First-principles data

## amorphous HfO2 with 6.7 F per nm², tetrakis(ethylmethylamido)hafnium adsorbed, 1.19 nm² cell, gas at 10 Pa
transition-state theory on optB88-vdW//r2SCAN+rVV10 results
remark: not checked against measurements; crowded by its periodic images; one patch of a glass that a learned potential made; the slab has a lower form
common logarithm of the fraction of sites occupied by the intact molecule at equilibrium at 250 °C, disregarding reactions: 0.0